DFT results

InMnAu2 (space group Fm-3m)
functional: r²SCAN
compression modulus: 113 GPa